{"compound": "Rb3Ag2PdF9", "space_group": "P-3m1", "method": "DFT-r2SCAN", "principal EFG component Vzz at the Ag site [×10²¹ V/m²]": 0.06, "silver electric field gradient (EFG) asymmetry parameter": 0.00}
{"compound": "monoclinic Sr(VO)₂(PO₄)₂·4H₂O", "space_group": "Cc, no. 9", "method": "r²SCAN+U", "principal EFG component Vzz at the Sr site [×10²¹ V/m²]": 2.35, "strontium electric field gradient (EFG) asymmetry parameter": 0.38, "modulus of the strontium nuclear quadrupole coupling e²Qq/h [MHz]": 17.4, "highest zero-field quadrupole resonance frequency of the Sr nuclei [MHz]": 2.86}
{"compound": "PbAlO(BO3)", "space_group": "Pnma", "method": "DFT-r2SCAN", "principal EFG component Vzz at the Pb site [×10²¹ V/m²]": -28.3, "lead electric field gradient (EFG) asymmetry parameter": 0.92, "principal EFG component Vzz at the Al site [×10²¹ V/m²]": -3.50, "aluminum electric field gradient (EFG) asymmetry parameter": 0.62, "modulus of the aluminum nuclear quadrupole coupling e²Qq/h [MHz]": 12.4, "highest zero-field quadrupole resonance frequency of the Al nuclei [MHz]": 3.49}
{"compound": "CoIrAs6", "space_group": "C2/m", "method": "DFT-r2SCAN", "principal EFG component Vzz at the Co site [×10²¹ V/m²]": -2.42, "cobalt electric field gradient (EFG) asymmetry parameter": 0.42, "modulus of the cobalt nuclear quadrupole coupling e²Qq/h [MHz]": 24.5, "highest zero-field quadrupole resonance frequency of the Co nuclei [MHz]": 5.16}
{"compound": "monoclinic Ag₅Ga₄Sn intermetallic", "space_group": "C2/m, no. 12", "method": "DFT-r2SCAN", "principal EFG component Vzz at the Sn site [×10²¹ V/m²]": -10.4, "tin electric field gradient (EFG) asymmetry parameter": 0.64}
{"compound": "tetragonal TlNa₂PSe₄", "space_group": "P-42₁c, no. 114", "method": "r²SCAN+rVV10", "principal EFG component Vzz at the Na site [×10²¹ V/m²]": -0.87, "sodium electric field gradient (EFG) asymmetry parameter": 0.15, "modulus of the sodium nuclear quadrupole coupling e²Qq/h [MHz]": 2.18, "highest zero-field quadrupole resonance frequency of the Na nuclei [MHz]": 1.10, "principal EFG component Vzz at the Tl site [×10²¹ V/m²]": -6.05, "thallium electric field gradient (EFG) asymmetry parameter": 0.00}
{"compound": "cubic gadolinium rhodium carbide GdRh₃C", "space_group": "Pm-3m, no. 221", "method": "DFT-r2SCAN", "principal EFG component Vzz at the Gd site [×10²¹ V/m²]": 0.00, "principal EFG component Vzz at the Rh site [×10²¹ V/m²]": 0.08, "rhodium electric field gradient (EFG) asymmetry parameter": 0.00, "principal EFG component Vzz at the C site [×10²¹ V/m²]": 0.00}
{"compound": "monoclinic cesium silver neptunium bromide CsAgNpBr₅", "space_group": "C2/c, no. 15", "method": "r²SCAN+U", "principal EFG component Vzz at the Cs site [×10²¹ V/m²]": 5.95, "cesium electric field gradient (EFG) asymmetry parameter": 0.47, "modulus of the cesium nuclear quadrupole coupling e²Qq/h [MHz]": 0.494, "highest zero-field quadrupole resonance frequency of the Cs nuclei [MHz]": 0.103, "principal EFG component Vzz at the Ag site [×10²¹ V/m²]": -2.98, "silver electric field gradient (EFG) asymmetry parameter": 0.54}
{"compound": "Ba3Rh4Sn4", "space_group": "I-43m", "method": "DFT-r2SCAN", "principal EFG component Vzz at the Ba site [×10²¹ V/m²]": -24.3, "barium electric field gradient (EFG) asymmetry parameter": 0.00, "modulus of the barium nuclear quadrupole coupling e²Qq/h [MHz]": 139, "highest zero-field quadrupole resonance frequency of the Ba nuclei [MHz]": 69.5, "principal EFG component Vzz at the Rh site [×10²¹ V/m²]": -0.93, "rhodium electric field gradient (EFG) asymmetry parameter": 0.00}
{"compound": "tetragonal Na₂RbAsO₄", "space_group": "I-42m, no. 121", "method": "DFT-r2SCAN", "principal EFG component Vzz at the Rb site [×10²¹ V/m²]": -1.14, "rubidium electric field gradient (EFG) asymmetry parameter": 0.00, "modulus of the rubidium nuclear quadrupole coupling e²Qq/h [MHz]": 3.66, "highest zero-field quadrupole resonance frequency of the Rb nuclei [MHz]": 1.83, "principal EFG component Vzz at the Na site [×10²¹ V/m²]": 1.69, "sodium electric field gradient (EFG) asymmetry parameter": 0.00}
{"compound": "orthorhombic strontium tin telluride SrSn₅Te₇", "space_group": "Cmcm, no. 63", "method": "r²SCAN+rVV10", "principal EFG component Vzz at the Sr site [×10²¹ V/m²]": 4.78, "strontium electric field gradient (EFG) asymmetry parameter": 0.27, "modulus of the strontium nuclear quadrupole coupling e²Qq/h [MHz]": 35.2, "highest zero-field quadrupole resonance frequency of the Sr nuclei [MHz]": 5.84}
{"compound": "CoTi(PO4)2", "space_group": "P-1", "method": "r²SCAN+U", "principal EFG component Vzz at the Co site [×10²¹ V/m²]": 9.34, "cobalt electric field gradient (EFG) asymmetry parameter": 0.36, "modulus of the cobalt nuclear quadrupole coupling e²Qq/h [MHz]": 94.9, "highest zero-field quadrupole resonance frequency of the Co nuclei [MHz]": 20.1, "principal EFG component Vzz at the Ti site [×10²¹ V/m²]": 5.57, "titanium electric field gradient (EFG) asymmetry parameter": 0.74}